DFT results

formula & functional & remark & result \\
\hline
film of CoSn2 on Ga2AsP (001) & r2SCAN with HSE06 band edges & this method failed its lab check & electron barrier height 1.14 eV; hole barrier height 0.67 eV \\
TaN (11-20) (P-62m) on tetragonal BaTiO3 (100) & r2SCAN+rVV10 with HSE06 band edges & this method failed a lab check: a barrier's change between two metals on one substrate & electron barrier height 0.50 eV; hole barrier height 2.79 eV \\
orthorhombic NiSi (001) on tetragonal HfO2 (001) & r2SCAN+rVV10 with HSE06 band edges & this method failed a lab check: a barrier's change between two metals on one substrate & electron barrier height 2.05 eV; hole barrier height 4.26 eV \\
Au (001)/ZrSiO4 (100) interface & r2SCAN+rVV10 with HSE06 band edges & - & electron barrier height 2.56 eV \\
film of Pt3Zn on Si (111) & r2SCAN with HSE06 band edges & this method failed its lab check & electron barrier height 0.70 eV; hole barrier height 0.42 eV \\
Mo3Ga on InP(001) & r2SCAN with HSE06 band edges & this method failed its lab check & electron barrier height 0.28 eV; hole barrier height 1.06 eV \\
C2/m Nb6C5(11-1) on 4H SiC(10-10) & r2SCAN+rVV10 with HSE06 band edges & this method failed a lab check: a barrier's change between two metals on one substrate & electron barrier height 1.48 eV; hole barrier height 1.66 eV \\
film of ZrPt3 on Si (111) & r2SCAN with HSE06 band edges & this method failed its lab check & electron barrier height 0.61 eV; hole barrier height 0.51 eV \\
Ru (0001)/La2SiO5 (100) interface & r2SCAN+rVV10 with HSE06 band edges & - & electron barrier height 2.68 eV \\
P63/mmc CrSb(10-10) on I41/a SrZnF4(101) & r2SCAN+rVV10 with HSE06 band edges & this method failed a lab check: a barrier's change between two metals on one substrate & electron barrier height 2.78 eV; hole barrier height 4.88 eV \\
PdSi on Si(110), with segregated F & r2SCAN with HSE06 band edges & this method failed its lab check & electron barrier height 0.58 eV; hole barrier height 0.54 eV \\
Re (0001)–HfS2 monolayer interface & r2SCAN+rVV10 with HSE06 band edges & this method failed a lab check: a barrier's change between two contacts, against spectra & electron barrier height 0.286 eV; hole barrier height 1.767 eV \\
film of VN on AlN (0001) & r2SCAN with HSE06 band edges & this method failed its lab check & electron barrier height 1.94 eV; hole barrier height 3.67 eV \\
Ti2CCl2–α-In2Se3 monolayer (octahedral In down) interface & r2SCAN+rVV10 with HSE06 band edges & this method failed a lab check: a barrier's change between two contacts, against spectra & electron barrier height -0.113 eV; hole barrier height 1.651 eV \\
film of Pd2B on β-Ga2O3 (001) & r2SCAN with HSE06 band edges & this method failed its lab check & electron barrier height 0.51 eV; hole barrier height 3.68 eV \\
Ti on CdSe(000-1) & r2SCAN with HSE06 band edges & this method failed a lab check: a barrier's change between two contacts on one III–V crystal; this method failed a lab check: a barrier's change between two nitrides or other such compounds on Si or Ge & electron barrier height 0.25 eV; hole barrier height 1.17 eV \\
film of ScIr2 on AlN (000-1) & r2SCAN with HSE06 band edges & this method failed its lab check & electron barrier height 2.04 eV; hole barrier height 3.57 eV \\
a-HfO2 in contact with InP & r2SCAN with hybrid band edges, after melting in r2SCAN & this method failed its lab check & conduction-edge offset (HfO2 relative to InP) 2.602 eV; valence-edge offset (barrier for holes) 2.302 eV \\
Bi (0001)/SrMoO4 (001) interface & r2SCAN+rVV10 with HSE06 band edges & - & electron barrier height 0.94 eV \\
hexagonal NbSi2 (10-11) on rhombohedral KLuS2 (0001) & r2SCAN+rVV10 with HSE06 band edges & this method failed a lab check: a barrier's change between two metals on one substrate & electron barrier height 3.06 eV; hole barrier height 0.22 eV \\
film of Nb2Se3 on 3C-SiC (001) & r2SCAN with HSE06 band edges & this method failed its lab check & electron barrier height 0.14 eV; hole barrier height 2.09 eV \\
cubic FeCo (110) on orthorhombic InPO4 (112) & r2SCAN+rVV10 with HSE06 band edges & this method failed a lab check: a barrier's change between two metals on one substrate & electron barrier height 1.29 eV; hole barrier height 3.24 eV \\
monoclinic Ta2Te3 (20-1) on cubic YN (100) & r2SCAN+rVV10 with HSE06 band edges & this method failed a lab check: a barrier's change between two metals on one substrate & electron barrier height 0.67 eV; hole barrier height 0.39 eV \\
a-Hf0.6Mg0.4O1.6 in contact with GaN & r2SCAN with hybrid band edges & a learned potential made the glass; this method failed a lab check: barrier for electrons & conduction-edge offset (Hf0.6Mg0.4O1.6 relative to GaN) 1.789 eV \\